Calculated properties

| Formula | Symmetry | System | measured | Functional | Remark | Result |
|---|---|---|---|---|---|---|
| trigonal ZrWAg2S4 | P3m1, No. 156 | 1 GPa | - | MACE-MPA-0 (machine-learned potential) | - | average volume per atom 18.9 Å³ per atom |
| orthorhombic SrZrSi2 | Amm2, No. 38 | biaxial ε_∥ = -0.5%, (001) plane | - | DFT-PBEsol | - | unit-cell parameter a 3.752 Å; cell parameter along the b axis 4.025 Å; unit-cell edge length c 11.57 Å; mass density 4.468 g/cc; mean NN distance 2.660 Å; shortest Zr nearest-neighbour distance 2.781 Å |
| trigonal TiPd2Te4Se2 | P3m1, No. 156 | - | - | DFT-PBE | doubtful: it includes the strain energy of another functional's geometry | enthalpy of formation -0.34 eV/atom |
| cubic Cs2FeCdC6N6 | Fm-3m, No. 225 | biaxial ε_∥ = -1.2%, (001) plane | - | SevenNet-0 (machine-learned potential) | - | strain energy per atom 1.365 meV/atom; direction-averaged in-plane stress σ_ip (positive for tension) -0.993 GPa |
| monoclinic Ga3AlO6 | Cm, No. 8 | -1% uniaxial strain parallel to [010] | - | DFT-PBEsol | - | average volume per atom 10.2 Å³ per atom |
| cubic SnF2 | Fm-3m, No. 225 | - | SnF2 (monoclinic, C2/c): density 4.85 g/cm³ | DFT (LDA) | - | mass density 5.565 g/cc; mean NN distance 2.476 Å; unit-cell parameter a 5.719 Å; mean distance between the tin site and the 8 closest atoms 2.476 Å |
| rhombohedral In2Al5As5Sb2 | R3m, No. 160 | biaxial ε_∥ = +1%, (0001) plane | - | DFT-PBE | - | unit-cell parameter a 4.289 Å; unit-cell edge length c 72.36 Å; mass density 4.246 g/cc; mean NN distance 2.531 Å; shortest Sb nearest-neighbour distance 2.655 Å; longest center-to-vertex distance in the Sb coordination polyhedron 2.851 Å |
| trigonal ScYN2 | P3m1, No. 156 | - | - | DFT-PBEsol | - | enthalpy of formation -1.77 eV/atom |